Ta2WMo2Si3 in C2/c, neutral W-on-Ta antisite, 32-atom cell by DFT-PBEsol => DOS near EF (about ±0.4 eV) 0.501 states/eV per atom
C6Ti3V2Zr in C2/m, monoclinic, (110) facet, film thickness 8.7 Å by DFT-PBEsol => DOS near EF (about ±0.2 eV) 0.369 states/eV per atom
GaSF in P3m1 by SevenNet-l3i5+D3(BJ) (machine-learned potential) => formation energy per atom -1.52 eV per atom
CsCuNa2O2 in I4/mmm, tetragonal, neutral cesium-site vacancy, 30-atom host supercell by N12 => total spin magnetic moment of the cell 1 Bohr magnetons, largest local magnetic moment (spin contribution) 0.079 Bohr magnetons
lithium aluminum diselenide (LiAlSe2) in Pna21, orthorhombic, (010) facet, film thickness 8.3 Å by DFT-r2SCAN => ionization energy 6.46 eV
AgI6Na2Y in R3, rhombohedral, neutral sodium-site vacancy (site 1 of 2), 30-atom host supercell by DFT (LDA) (remark: doubtful: the moment doesn't fit the electron count, so bands are partly filled on this k-mesh) => total spin magnetic moment of the cell 0.723 Bohr magnetons, largest local magnetic moment (spin contribution) 0.114 Bohr magnetons
BaBiLi in P63/mmc, hexagonal, (11-20) facet, film thickness 5.0 Å by vdW-DF-cx => calculated Eg 0.72 eV
Ga2MnWO8 in Cmmm, Sn substituting for Ga, 1 in 8 by DFT-r2SCAN => total spin magnetic moment of the cell 13 Bohr magnetons, largest local magnetic moment (spin contribution) 2.802 Bohr magnetons
ZrTiTe4 in P2/m, Ni substituting for Ti, 1 in 4 by DFT-HSE06 (remark: doubtful: it includes the strain energy of another functional's geometry) => energy of substitution 2.67 eV
Br2Cl5Cs8Se in C2/m, monoclinic, near configuration by DFT-HSE06 => length of lattice vector a 17.54 angstrom, cell length b 20.40 angstrom, unit cell dimension c 10.08 angstrom, minimum Se–Se separation 5.042 angstrom
Ag7Cu in Cmmm, orthorhombic, (100) facet, film thickness 19.4 Å by DFT (LDA) => DOS near EF (about ±0.2 eV) 0.276 states/eV per atom
AuCu3 in Pmmm, orthorhombic, lithium substituting for gold, 1 of 8 replaced by DFT-HSE06 => energy of substitution -0.24 eV